Computed values

| Crystal | System | Method | Remark | Molecular adsorption energy (negative if bound) [eV] |
|---|---|---|---|---|
| amorphous SiO2 with 4.1 OH per nm², carrying the product of O-H* + RuCp2 → O-Ru(C5H5)* + CpH | H2 adsorbed, in-plane cell area 1.45 nm² | ωB97M-V//r2SCAN+rVV10 | not checked against measurements; one patch of a glass that a learned potential made; the precursor's own reaction is doubtful; the slab has a lower form | -0.40 |
| pristine W(110) | ZrCl4 adsorbed on a full inhibitor layer of aniline (bound by aniline → C6H6N* + ½ H2; 2.0 per nm²), in-plane cell area 1.48 nm² | r2SCAN+rVV10 | not checked against measurements; the reference layer relaxed to a lower form | -2.42 |